Simulation summary

| Formula | Symmetry | System | Theory | Result |
|---|---|---|---|---|
| tetragonal La$_{2}$SbTe | #123 | face: (0 0 1) | r²SCAN+rVV10 | mean surface energy of the equilibrium shape 0.65 J/m²; share of the equilibrium shape on its main form of face 67 %; flatness of the equilibrium shape 1; elongation of the equilibrium shape 1; sphericity of the equilibrium shape 0.81; formation energy of a 5 nm particle -1.513 eV per atom |
| orthorhombic ThCo$_{3}$ | #62 | - | DFT-r2SCAN | mean surface energy of the equilibrium shape 1.48 J/m²; share of the equilibrium shape on its main form of face 36 %; flatness of the equilibrium shape 1.03; elongation of the equilibrium shape 1.32; sphericity of the equilibrium shape 0.94; formation energy of a 5 nm particle 0.188 eV per atom |
| Na5InC12(BH4)2 | P21/m | - | r²SCAN+rVV10 | mean surface energy of the equilibrium shape 0.42 J/m²; share of the equilibrium shape on its main form of face 78 %; flatness of the equilibrium shape 7.33; elongation of the equilibrium shape 1.11; sphericity of the equilibrium shape 0.49; formation energy of a 5 nm particle -0.094 eV per atom |
| Sc6S7 | P-3 | - | r²SCAN+rVV10 | mean surface energy of the equilibrium shape 0.63 J/m²; share of the equilibrium shape on its main form of face 50 %; flatness of the equilibrium shape 2.16; elongation of the equilibrium shape 1; sphericity of the equilibrium shape 0.78; formation energy of a 5 nm particle -2.040 eV per atom |
| tetragonal SrRuO$_{4}$ | #88 | - | DFT-r2SCAN | mean surface energy of the equilibrium shape 0.53 J/m²; share of the equilibrium shape on its main form of face 36 %; flatness of the equilibrium shape 1.45; elongation of the equilibrium shape 1; sphericity of the equilibrium shape 0.91; formation energy of a 5 nm particle -1.747 eV per atom |
| tetragonal Fe$_{2}$TcIn | #139 | - | DFT-r2SCAN | mean surface energy of the equilibrium shape 1.42 J/m²; share of the equilibrium shape on its main form of face 47 %; flatness of the equilibrium shape 1.79; elongation of the equilibrium shape 1; sphericity of the equilibrium shape 0.85; formation energy of a 5 nm particle 0.218 eV per atom |
| TbLuBr3 | C2/m | - | r²SCAN+rVV10 | mean surface energy of the equilibrium shape 0.21 J/m²; share of the equilibrium shape on its main form of face 37 %; flatness of the equilibrium shape 1.19; elongation of the equilibrium shape 4.59; sphericity of the equilibrium shape 0.71; formation energy of a 5 nm particle -1.625 eV per atom |
| tetragonal Ni$_{17}$AgSn$_{4}$Se$_{4}$ | #99 | - | DFT-r2SCAN | mean surface energy of the equilibrium shape 0.81 J/m²; share of the equilibrium shape on its main form of face 59 %; flatness of the equilibrium shape 2.87; elongation of the equilibrium shape 1; sphericity of the equilibrium shape 0.76; formation energy of a 5 nm particle -0.061 eV per atom |
| tetragonal Li$_{2}$Pt$_{2}$B | #127 | face: (0 0 1) | DFT-r2SCAN | mean surface energy of the equilibrium shape 1.29 J/m²; share of the equilibrium shape on its main form of face 34 %; flatness of the equilibrium shape 1.66; elongation of the equilibrium shape 1; sphericity of the equilibrium shape 0.91; formation energy of a 5 nm particle -0.492 eV per atom |
| tetragonal NaTa$_{7}$Nb$_{2}$W$_{4}$Se$_{2}$ | #123 | - | DFT-r2SCAN | mean surface energy of the equilibrium shape 0.76 J/m²; share of the equilibrium shape on its main form of face 76 %; flatness of the equilibrium shape 6.1; elongation of the equilibrium shape 1; sphericity of the equilibrium shape 0.55; formation energy of a 5 nm particle -0.109 eV per atom |
| alpha-PbO2-type SnO$_{2}$ | #60 | - | DFT-r2SCAN | mean surface energy of the equilibrium shape 1.54 J/m²; share of the equilibrium shape on its main form of face 46 %; flatness of the equilibrium shape 1.06; elongation of the equilibrium shape 1.07; sphericity of the equilibrium shape 0.94; formation energy of a 5 nm particle -1.702 eV per atom |
| Cu3Re2O9 | P21/m | - | DFT-r2SCAN | mean surface energy of the equilibrium shape 0.23 J/m²; share of the equilibrium shape on its main form of face 39 %; flatness of the equilibrium shape 1.34; elongation of the equilibrium shape 1.08; formation energy of a 5 nm particle -1.277 eV per atom |
| triclinic NaNi$_{2}$Al$_{2}$SbSi$_{2}$O$_{12}$ | #2 | - | r²SCAN+U | mean surface energy of the equilibrium shape 0.45 J/m²; share of the equilibrium shape on its main form of face 77 %; flatness of the equilibrium shape 6.94; elongation of the equilibrium shape 1.03; formation energy of a 5 nm particle -2.427 eV per atom |
| Ti3Cd2B4 | P-3m1 | - | DFT-r2SCAN | mean surface energy of the equilibrium shape 1.62 J/m²; share of the equilibrium shape on its main form of face 48 %; flatness of the equilibrium shape 2.3; elongation of the equilibrium shape 1; sphericity of the equilibrium shape 0.83; formation energy of a 5 nm particle -0.576 eV per atom |
| heterogenite-2H (CoO$_{2}$H) | - | face: (0 0 1) | r²SCAN+rVV10 | mean surface energy of the equilibrium shape 1.43 J/m²; share of the equilibrium shape on its main form of face 49 %; flatness of the equilibrium shape 2.03; elongation of the equilibrium shape 1; sphericity of the equilibrium shape 0.83; formation energy of a 5 nm particle -1.188 eV per atom |
| tetragonal Ba$_{2}$WMoO$_{8}$ | #82 | - | DFT-r2SCAN | mean surface energy of the equilibrium shape 0.52 J/m²; share of the equilibrium shape on its main form of face 52 %; flatness of the equilibrium shape 1.21; elongation of the equilibrium shape 1; sphericity of the equilibrium shape 0.92; formation energy of a 5 nm particle -2.748 eV per atom |